Computed values

According to GGA-PBE, a two-dimensional crystal of PbO has an electron affinity of 1.99 eV.